Calculations on InAl4As5 in P21 with r²SCAN yield a ρ_calc of 4.16 g/cc, a decomposition energy ΔE_d (compound minus competing phases) of 8 meV/atom and a cohesion energy of 3.68 eV/atom.

With r²SCAN, we obtain for SrThF4 in I4/mcm a ρ_calc of 6.47 g/cc, a cohesion energy of 5.62 eV/atom and a N(E_F) of 0.071 per eV per atom.

In the lab, CsPbCl3 (cubic perovskite, Pm-3m) shows a density of 4.168 g/cm³ (323 K, X-ray). With r2SCAN+rVV10, we obtain for cesium lead trichloride in P2_1/m a ρ_calc of 4.32 g/cc, a decomposition energy ΔE_d (compound minus competing phases) of 51 meV/atom and a cohesion energy of 3.35 eV/atom.

With GGA-PBE, we obtain for LaTiO2N in Ima2 (no spin) a ρ_calc of 6.18 g/cc and a cohesion energy of 6.90 eV/atom.

With r²SCAN, we obtain for MgFeO3 in R3 a ρ_calc of 4.36 g/cc and a cohesion energy of 5.01 eV/atom.

With r2SCAN+D3, we obtain for barium tellurite in P2_1/m a ρ_calc of 5.64 g/cc and a decomposition energy ΔE_d (compound minus competing phases) of -30 meV/atom.

Calculations on K4PdSn4 in F-43m with r²SCAN yield a ρ_calc of 4.20 g/cc, a cohesion energy of 2.48 eV/atom and a N(E_F) of 0.052 per eV per atom.

With r²SCAN, we obtain for Cs2PtCl5 in P4/mmm a ρ_calc of 3.94 g/cc, a decomposition energy ΔE_d (compound minus competing phases) of 17 meV/atom, a cohesion energy of 3.24 eV/atom and a N(E_F) of 0.05 per eV per atom.

With GGA-PBE, we obtain for samarium orthovanadate in I4_1/amd a ρ_calc of 5.11 g/cc and a decomposition energy ΔE_d (compound minus competing phases) of -247 meV/atom.

Calculations on KCuTiS3 in Cmcm with r²SCAN yield a ρ_calc of 3.40 g/cc, a cohesion energy of 4.34 eV/atom and a N(E_F) of 0.06 per eV per atom.

Calculations on PtI3Cl in Cc with r2SCAN+rVV10 yield a ρ_calc of 5.96 g/cc and a cohesion energy of 2.59 eV/atom.

Experimentally, MgV2O4 (magnesiocoulsonite, Fd-3m) has a density of 4.31 g/cm³. With r2SCAN+U, we obtain for MgV2O4 in I-4 a ρ_calc of 3.23 g/cc and a decomposition energy ΔE_d (compound minus competing phases) of 318 meV/atom.

With r²SCAN, we obtain for LaY2Ir9 in R-3m a ρ_calc of 15.88 g/cc, a cohesion energy of 6.99 eV/atom and a N(E_F) of 0.97 per eV per atom.

With r2SCAN+rVV10, we obtain for RbNbCl3 in P6_3/mmc a ρ_calc of 3.68 g/cc, a decomposition energy ΔE_d (compound minus competing phases) of 105 meV/atom and a cohesion energy of 4.06 eV/atom.

With GGA-PBE, we obtain for inverse perovskite Ba3PbO a ρ_calc of 6.28 g/cc, a decomposition energy ΔE_d (compound minus competing phases) of -45 meV/atom, a cohesion energy of 3.73 eV/atom and a N(E_F) of 0.04 per eV per atom.

Calculations on potassium hexaiodotellurate(IV) in Fm-3m with r²SCAN yield a ρ_calc of 4.00 g/cc, a decomposition energy ΔE_d (compound minus competing phases) of 37 meV/atom and a cohesion energy of 2.11 eV/atom.

Calculations on RbNaSnSe2 in Pnma with r2SCAN+rVV10 yield a ρ_calc of 4.09 g/cc, a decomposition energy ΔE_d (compound minus competing phases) of 14 meV/atom and a cohesion energy of 3.20 eV/atom.

With r²SCAN, we obtain for LuB2C2 in Pbam a ρ_calc of 7.38 g/cc, a decomposition energy ΔE_d (compound minus competing phases) of -11 meV/atom, a cohesion energy of 6.90 eV/atom and a N(E_F) of 0.16 per eV per atom.

With r²SCAN, we obtain for sodium hydroselenide in P3_112 a ρ_calc of 2.60 g/cc, a decomposition energy ΔE_d (compound minus competing phases) of 8 meV/atom and a cohesion energy of 2.68 eV/atom.

With r2SCAN+rVV10, we obtain for nickel(II) perchlorate in R-3 a ρ_calc of 3.16 g/cc, a decomposition energy ΔE_d (compound minus competing phases) of 164 meV/atom and a cohesion energy of 2.95 eV/atom.

Calculations on LiLa4AlSi4 in P4/m with r2SCAN+rVV10 yield a ρ_calc of 4.79 g/cc, a decomposition energy ΔE_d (compound minus competing phases) of 50 meV/atom, a cohesion energy of 4.84 eV/atom and a N(E_F) of 0.36 per eV per atom.

Calculations on CsFe2S3 in Cmcm with r²SCAN yield a ρ_calc of 3.60 g/cc, a decomposition energy ΔE_d (compound minus competing phases) of -46 meV/atom and a cohesion energy of 4.11 eV/atom.

With r²SCAN, we obtain for Rb2CuBr6 in C2/c a ρ_calc of 3.47 g/cc, a decomposition energy ΔE_d (compound minus competing phases) of 58 meV/atom and a cohesion energy of 2.50 eV/atom.

With r²SCAN, we obtain for Li4Sn in R-3m a ρ_calc of 2.71 g/cc, a decomposition energy ΔE_d (compound minus competing phases) of 16 meV/atom, a cohesion energy of 2.30 eV/atom and a N(E_F) of 0.19 per eV per atom.